Compound; Space group; Theory; Remark; Lowest optical-branch frequency at the BZ center (negative for an imaginary mode) [cm⁻¹]
Ir₂Ga₂Ge; P3̄m1; MACE-MPA-0 (machine-learned potential); doubtful: it relaxed to a cell whose proportions differ from the given one's by over 8%; 98.35
CaMnCl₆; R3̄; DFT (PBEsol); -; 90.32
CrIr₅As; P4/mmm; PET-OMat-S (machine-learned potential); -; 92.32
Mn₃Ga₂Si; Cmmm; DFT (PBEsol); -; 167.5